DFT results

When hexagonal AlHf2N3Ti2 [P63/mmc] is calculated with DFT (r2SCAN), the lattice constant a is 3.101 Å, the lattice constant c is 23.98 Å, the density is 8.675 g/cm³, the mean distance to the nearest neighbour is 2.249 Å, the shortest distance from Hf to its first shell of neighbours is 2.199 Å and the longest distance from Hf to its first shell of neighbours is 2.257 Å.
When orthorhombic Al3NiRu2 [Pmmm] is calculated with DFT-PBE, the lattice constant a is 3.033 Å, the lattice constant b is 4.150 Å, the lattice constant c is 12.48 Å, the density is 7.223 g/cm³, the mean distance to the nearest neighbour is 2.541 Å and the shortest distance from Ru to its first shell of neighbours is 2.506 Å.
We ran WC on rhombohedral GaInPSb [R3m] (under uniaxial strain of -1.6% in the [0001] direction) and found that its density of states within about 0.2 eV of the Fermi level is 0.145 states/eV per atom.
We ran DFT-PBEsol on trigonal ordered In0.5Al0.5N [P3m1] (+1% (0001) biaxial strain, out-of-plane dimension fixed) and found that its mean distance to the nearest neighbour is 1.964 Å, its shortest distance from Al to its first shell of neighbours is 1.874 Å and its longest distance from Al to its first shell of neighbours is 2.003 Å.